DFT results

We ran PBEsol on r2SCAN+rVV10 geometries on an O vacancy at the 180° domain wall on (10-10) in wurtzite ZnO (zigzag inversion domain boundary (IDB*), charge state q = 0, one defect per 101 Å² of wall) (remark: not checked against measurements) and found that its defect–domain-wall binding energy (positive = attractive) is 0.087 eV and its abs(ΔE) between the two domains is 0.001 eV.
We ran LDA on r2SCAN+rVV10 geometries on Fe_Ga at the 180° domain wall parallel to (10-10) in hexagonal wurtzite GaN (zigzag inversion domain boundary (IDB*), charge state q = 0, one defect per 99 Å² of wall) (remark: not checked against measurements) and found that its defect–domain-wall binding energy (positive = attractive) is 0.085 eV and its abs(ΔE) between the two domains is 0.000 eV.